CoGa (R-3m, no. 166) was studied in DFT-PBEsol, where its crystallographic density Dx equals 8.820 g/cm³, its mean nearest-neighbour distance equals 2.460 Å, its a equals 2.717 Å, its lattice constant c equals 11.37 Å and its ⟨d⟩ from the Ga site to its 12 NNs equals 2.588 Å.